Computed values

With ωB97X-D3(BJ), we obtain for gaseous Mo(CO)3(PMe3) (name: tricarbonyl(trimethylphosphine)molybdenum) a largest C–Mo–P bond angle of 177 degrees. With ωB97X-D3(BJ), we obtain for gaseous Mo(CO)5(PH3)⁺ (doublet, cation of: pentacarbonyl(phosphine)molybdenum) a largest C–Mo–P bond angle of 178 degrees. With ωB97X-D3(BJ), we obtain for gaseous Mo(CO)5(PMe3)⁺ (doublet, cation of: pentacarbonyl(trimethylphosphine)molybdenum) a largest C–Mo–P bond angle of 175 degrees. With ωB97X-D3(BJ), we obtain for gaseous Mo(CO)4(PMe3)⁻ (doublet, anion of: tetracarbonyl(trimethylphosphine)molybdenum) a largest C–Mo–P bond angle of 179 degrees. Calculations on gaseous Mo(CO)3(PF3)⁻ (doublet, anion of: tricarbonyl(trifluorophosphine)molybdenum) with ωB97X-D3(BJ) yield a largest C–Mo–P bond angle of 95 degrees.